Calculated properties

orthorhombic CaAu2Al (No. 62) was studied in r2SCAN, where its mean density of states in a window of roughly ±0.4 eV centred on EF equals 0.322 states/eV per atom.
A neutral Ni vacancy in tetragonal ScCo2NiC (No. 123) (30-atom cell) was studied in r2SCAN, where its mean density of states in a window of roughly ±0.4 eV centred on EF equals 0.563 states/eV per atom.
Os at the Fe position in hexagonal Mn3Fe2Ge3 (No. 193) (1 in 8) was studied in r2SCAN, where its mean density of states in a window of roughly ±0.4 eV centred on EF equals 0.475 states/eV per atom, its spin polarization near EF equals -29.09 %, its net spin magnetization integrated over the cell equals 56.63 μB and its largest single-site spin moment (m_max) equals 3.595 μB.
Within r²SCAN-L, In at the Ga position (next to 6 Ga, 1 Rh, 4 Ru and 3 Sc) in rhombohedral ScRu2RhGa4 (No. 166) (1 in 16) is found to have a mean density of states in a window of roughly ±0.4 eV centred on EF of 0.405 states/eV per atom.
Within HSE06, Zr at the La position (site 2 of 2) in rhombohedral La6RuIr2Rh (No. 146) (1 in 18) is found to have a mean density of states in a window of roughly ±0.4 eV centred on EF of 0.469 states/eV per atom.
A neutral Al-on-Au antisite defect in rhombohedral Sr2AuAl (No. 160) (52-atom cell) was studied in r²SCAN+SOC, where its mean density of states in a window of roughly ±0.4 eV centred on EF equals 0.771 states/eV per atom.
Within PBEsol, Sn at the Si position in orthorhombic ScPdSi (No. 62) (1 in 8) is found to have a mean density of states in a window of roughly ±0.4 eV centred on EF of 0.600 states/eV per atom.
Within r2SCAN, a neutral Al-on-In antisite defect (10-fold site) in orthorhombic In5Al (No. 69) (24-atom cell) is found to have a mean density of states in a window of roughly ±0.4 eV centred on EF of 0.432 states/eV per atom.
Within r²SCAN+D3(BJ), Se at the S position (site 2 of 8) in trigonal ordered Hf0.8Zr0.2S1.6Te0.4 (No. 156) (1 in 24) is found to have a mean density of states in a window of roughly ±0.4 eV centred on EF of 0.208 states/eV per atom.
A neutral Ti vacancy (site 2 of 2) in monoclinic ordered Hf0.2Ti0.8C (No. 12) (30-atom cell) was studied in PBEsol, where its mean density of states in a window of roughly ±0.4 eV centred on EF equals 0.276 states/eV per atom.
Within r2SCAN, a neutral Sc vacancy in trigonal Sc3PtZn3Si2 (No. 157) (27-atom cell) is found to have a mean density of states in a window of roughly ±0.4 eV centred on EF of 0.407 states/eV per atom.
Within PBEsol, Br at the S position in rhombohedral Sc2InS (No. 166) (1 in 7) is found to have a mean density of states in a window of roughly ±0.4 eV centred on EF of 0.491 states/eV per atom.
Within r2SCAN, Hg at the Ga position in cubic HfCoNiGa (No. 216) (1 in 8) is found to have a mean density of states in a window of roughly ±0.4 eV centred on EF of 0.285 states/eV per atom, a spin polarization near EF of 40.72 %, a net spin magnetization integrated over the cell of 14.95 μB and a largest single-site spin moment (m_max) of 1.481 μB.
Within HSE12s, orthorhombic Mg2FeCu7In2 (No. 35) (close pair) is found to have a mean density of states in a window of roughly ±0.4 eV centred on EF of 0.335 states/eV per atom, a spin polarization near EF of -1.09 %, a net spin magnetization integrated over the cell of 5.766 μB and a largest single-site spin moment (m_max) of 3.280 μB.
W substituting for Ti (7-fold site) in Ti2PdNiSi4 (Pm) (1 in 8) was studied in PBEsol, where its mean density of states in a window of roughly ±0.4 eV centred on EF equals 0.471 states/eV per atom.
Te substituting for Se in YScSe2 (R-3m) (1 in 14) was studied in r2SCAN, where its mean density of states in a window of roughly ±0.4 eV centred on EF equals 0.551 states/eV per atom.
A neutral Ca-on-Ni antisite defect in hexagonal CaPdNi3B (No. 191) (36-atom cell) was studied in HISS, where its mean density of states in a window of roughly ±0.4 eV centred on EF equals 0.247 states/eV per atom.
Within MS-PBEl, orthorhombic NaBaNb2O6 (No. 65) is found to have a mean density of states in a window of roughly ±0.4 eV centred on EF of 0.181 states/eV per atom.
Within r²SCAN+SOC, Si at the Ge position in tetragonal SrAuCuGe2 (No. 119) (1 in 10) is found to have a mean density of states in a window of roughly ±0.4 eV centred on EF of 0.313 states/eV per atom.
Within HSE06, a neutral Cu vacancy in Zr3NbCu2 (P4/mmm) (24-atom cell) is found to have a mean density of states in a window of roughly ±0.4 eV centred on EF of 0.966 states/eV per atom.
Within PBEsol, trigonal PdPt2F9 (No. 150) is found to have a mean density of states in a window of roughly ±0.4 eV centred on EF of 0.457 states/eV per atom.
Within r2SCAN, Al substituting for Pt (next to 8 Pt and 4 W) in WPt6Ni (P4/mmm) (1 in 24) is found to have a mean density of states in a window of roughly ±0.4 eV centred on EF of 0.723 states/eV per atom, a spin polarization near EF of -27.37 %, a net spin magnetization integrated over the cell of 5.128 μB and a largest single-site spin moment (m_max) of 0.987 μB.
Ga at the Al position (next to 6 Al and 6 Nb) in tetragonal Nb3Al5 (No. 123) (1 in 20) was studied in r²SCAN+SOC, where its mean density of states in a window of roughly ±0.4 eV centred on EF equals 0.401 states/eV per atom.
A neutral Al-on-Ru antisite defect (site 2 of 3) in orthorhombic Ti2Ru3Ir3Al4 (No. 44) (24-atom cell) was studied in rev-vdW-DF2, where its mean density of states in a window of roughly ±0.4 eV centred on EF equals 0.213 states/eV per atom.
Zn at the Fe position in tetragonal MnFeCo2 (No. 123) (1 in 8) was studied in PBEsol, where its mean density of states in a window of roughly ±0.4 eV centred on EF equals 0.693 states/eV per atom, its spin polarization near EF equals 38.02 %, its net spin magnetization integrated over the cell equals 65.43 μB and its largest single-site spin moment (m_max) equals 2.792 μB.
Within r²SCAN+SOC, δ-Al3Ni2 (P-3m1) is found to have a mean density of states in a window of roughly ±0.4 eV centred on EF of 0.269 states/eV per atom.
Within LDA, neutral H at an interstitial site in hexagonal ScRu6P4 (No. 187) (33-atom cell) is found to have a mean density of states in a window of roughly ±0.4 eV centred on EF of 0.438 states/eV per atom.
Te at the S position (next to 2 Sn and 1 Ta) in monoclinic TaSn3S4Se4 (No. 10) (1 in 8) was studied in r²SCAN+D3(BJ), where its mean density of states in a window of roughly ±0.4 eV centred on EF equals 0.189 states/eV per atom.
C at the N position in monoclinic In5N2As3 (No. 8) (1 in 6) was studied in WC, where its mean density of states in a window of roughly ±0.4 eV centred on EF equals 0.164 states/eV per atom.
Within HSE06, a neutral Y vacancy (14-fold site) in Y3Ru2Ni (P4/mmm) (24-atom cell) is found to have a mean density of states in a window of roughly ±0.4 eV centred on EF of 0.494 states/eV per atom.
A neutral Co-on-Cu antisite defect (next to 3 Al, 2 Co, 2 Cu and 2 Ti) in monoclinic Ti2CoCu3Al2 (No. 6) (32-atom cell) was studied in vdW-DF3-opt1, where its mean density of states in a window of roughly ±0.4 eV centred on EF equals 0.726 states/eV per atom.
Within HISS, rock salt NbC is found to have a mean density of states in a window of roughly ±0.4 eV centred on EF of 0.269 states/eV per atom.